Computed values

Formula & Space group & Theory & Incompressibility [GPa] \\
\hline
orthorhombic Nb$_{4}$Pt & #69 & SevenNet-l3i5 (machine-learned potential) & 187 \\